Calculated properties

According to HSE06, TiRuAl₂ (F4̄3m) (at 4 GPa) (remark: without LO-TO splitting) has a highest phonon wavenumber at q = 0 (without LO–TO splitting) of 401 cm-1.

At the mBEEF level, BaIrNiCu (R3m) (-0.8% biaxial strain in the (0001) plane) (remark: doubtful) shows a Fermi velocity averaged over the Fermi surface of 2.884 10⁵ m/s.

At the r2SCAN level, Nb₄Mn (I4/m) ((001) in-plane biaxial strain of +2%) shows a mean atomic volume of 16.9 Å³ per atom.

At the OFR2 level, HfRuCoSi (F-43m) shows a formation energy per atom of -0.61 eV per atom.

At the PET-OMAD-S (machine-learned potential) level, Sr2RuGa (R3m) (at 3 GPa) shows a lowest zone-center optical phonon frequency (negative if imaginary) of 77.34 cm-1.

At the PET-MAD-S 1.6 (machine-learned potential) level, Ca₂PdNiZn (Imm2) shows a lowest zone-center optical phonon frequency (negative if imaginary) of 105.3 cm-1.

At the r2SCAN level, Sr₅MgS₆ (C2/m) shows a calculated E_g^dir of 3.455 eV.

At the HSE06 level, PbGeTe4 (I422) shows an average DOS within approximately ±0.2 eV of the Fermi level of 0.092 states/eV per atom.

According to r2SCAN, BeLi2Br4 (I-42m) has a static dielectric constant of 4.6.

According to r2SCAN+SOC, LaAu₂Zn₂ (I4/mmm) (under uniaxial strain of +1% in the [001] direction) has a calculated band gap of 0.00 eV.

According to PET-OMAD-S (machine-learned potential), A15 Nb3Os (Pm-3n) has a Voigt–Reuss–Hill shear modulus of 92.00 GPa, an aggregate Young's modulus Y (VRH) of 240.7 GPa, a C11 of 363.4 GPa, a C12 of 131.8 GPa, a C44 of 78.85 GPa and a Hill-averaged Poisson ratio of 0.308.

At the WC level, CdZn₂S₃ (Imm2) shows a calculated E_g^dir of 1.563 eV.

At the HSE06 level, TaV₂Ga (P4/mmm) (remark: without LO-TO splitting) shows a highest phonon wavenumber at q = 0 (without LO–TO splitting) of 283 cm-1.

According to PET-OMAD-S (machine-learned potential), Y₄As₃S (Cmmm) has a Voigt–Reuss–Hill shear modulus of 50.33 GPa, an aggregate Young's modulus Y (VRH) of 125.1 GPa, a highest Γ-point phonon frequency of the simulation cell of 246.9 cm-1, a Hill-averaged Poisson ratio of 0.243, a longitudinal acoustic velocity (polycrystalline average) of 5.164 km/s and an aggregate shear-wave velocity V_S of 3.010 km/s.

At the HSE06 level, TiTaWGa (F-43m) shows a formation energy per atom of -0.20 eV per atom.

At the optB88-vdW level, SrAg₃Ga (I4mm) (remark: doubtful: it includes the strain energy of another functional's geometry) shows a formation energy per atom of -0.28 eV per atom.

According to AM05, KBr₂ (C2/m) (remark: without LO-TO splitting) has a highest phonon wavenumber at q = 0 (without LO–TO splitting) of 210 cm-1.

At the PBEsol level, Rb₂PdF₅ (P4/mmm) ((100) in-plane biaxial strain of -1.2%) shows a mean atomic volume of 18.9 Å³ per atom.

According to r2SCAN+rVV10, CsNaHgF6 (P3m1) (remark: doubtful: it includes the strain energy of another functional's geometry) has a formation energy per atom of -1.88 eV per atom.

At the SCAN level, Ag₂InSnSb₂ (R3m) (under uniaxial strain of -1.5% in the [0001] direction) shows an average DOS within approximately ±0.2 eV of the Fermi level of 0.368 states/eV per atom.

At the PBEsol level, CaNi₃Al₂ (P6/mmm) shows a C44 of 74.86 GPa, a Hill-averaged Poisson ratio of 0.246, a longitudinal acoustic velocity (polycrystalline average) of 6.417 km/s, an aggregate shear-wave velocity V_S of 3.723 km/s and an elastic Debye temperature θ_D of 501.7 K.

At the r2SCAN level, V₂Mn (I4/mmm) ((110) in-plane biaxial strain of -0.5%) shows a strain along the (110) plane normal of 0.459 %.

At the r2SCAN+SOC level, Na₃Sr₂CaAsSb₂ (Amm2) shows a calculated band gap of 1.52 eV.

According to PBEsol, InAlTe₃ (P2₁/m) has a lowest zone-center optical phonon frequency (negative if imaginary) of 19.66 cm-1.

According to PBEsol, CdSnAsSb (I212121) (remark: without LO-TO splitting) has a highest phonon wavenumber at q = 0 (without LO–TO splitting) of 204 cm-1.

According to HSE06, MgCu₂PbTe₄ (I4̄2m) has a formation energy per atom of -0.39 eV per atom.

At the AM05 level, Mn₂AuGe (P4/mmm) (remark: without LO-TO splitting) shows a highest phonon wavenumber at q = 0 (without LO–TO splitting) of 253 cm-1.

According to r2SCAN, beta1-Cu3Al (Fm-3m) has a lattice parameter along the a axis of 5.782 Å, a crystallographic density D_x of 7.477 g/cc and a mean distance to the closest neighbouring atom of 2.504 Å. Measurements on it find a = 5.84 Å (β1, unstable phase, about 300 C).

According to HSE06, ScAgGa₂ (P4/mmm) has a mean atomic volume of 17.8 Å³ per atom.

According to PBEsol, Hf6NiGe2 (P-62m) has a C33 of 172.1 GPa, a C44 of 93.18 GPa, a Hill-averaged Poisson ratio of 0.291, a longitudinal acoustic velocity (polycrystalline average) of 4.258 km/s, an aggregate shear-wave velocity V_S of 2.312 km/s and an elastic Debye temperature θ_D of 290.4 K.

At the SevenNet-0 (machine-learned potential) level, AgCuCdSiSe₄ (I4̄) (under uniaxial strain of +2.4% in the [110] direction) shows an energy difference ΔE with respect to the unstrained lattice of 1.805 meV per atom and a σ (uniaxial, tension positive) of 0.977 GPa.

At the HSE06 level, TiAu₂ (I4/mmm) ((100) in-plane biaxial strain of +2.4%) shows an average DOS within approximately ±0.2 eV of the Fermi level of 0.307 states/eV per atom, a DOS spin polarization near E_F of 33.49 %, a maximum spin magnetic moment on a single atom of 0.712 Bohr magnetons, an energy difference ΔE with respect to the unstrained lattice of 3.727 meV per atom and an average of the two in-plane principal stresses (tension taken as positive) of 1.936 GPa.